Simulation summary

At the HSE06 level, HfTi2O6 (C2/m) shows a theoretical bandgap of 4.70 eV.
According to the study of adsorption in HSE06+D4 (starting from r²SCAN's structures), the (110) surface plane of CuTaO3 (C2/m, #12) has a H2O adsorption energy (HSE06+D4) of -0.77 eV, a NH3 adsorption energy (HSE06+D4) of -1.14 eV and a H2O adsorption energy minus NH3 adsorption energy using HSE06 with Grimme's D4 dispersion correction of 0.37 eV.
According to r2SCAN, monoclinic AlNbO4 (C2/m, #12) has a theoretical bandgap of 4.03 eV.
At the the study of adsorption in HSE06 (starting from r²SCAN's structures) level, the (110) surface plane of Sc2MoO6 (P42/mnm, #136) shows a DFT-HSE06 adsorption energy of atomic hydrogen of -0.53 eV.